Calculated properties

tetragonal TiPt₆Pd (P4/mmm), +2% biaxial strain in the (001) plane | EAM (force field) | energy relative to the unstrained cell: 6.444 meV/atom | mean in-plane stress, positive in tension: 3.207 GPa
monoclinic PtSeSO₈ (Cm), +1.6% biaxial strain in the (010) plane, other dimensions held | rVV10 | energy relative to the unstrained cell: 1.535 meV/atom | mean in-plane stress, positive in tension: 1.061 GPa
pyrite-type GeN₂ (Pa3̄), +1.5% biaxial strain in the (001) plane | r2SCAN-L | energy relative to the unstrained cell: 5.558 meV/atom | mean in-plane stress, positive in tension: 7.689 GPa
monoclinic TiTa₄Mo (C2/m), -0.75% uniaxial strain along [100] | PET-OMat-S (machine-learned potential) | energy relative to the unstrained cell: 0.454 meV/atom | uniaxial stress, positive in tension: -1.093 GPa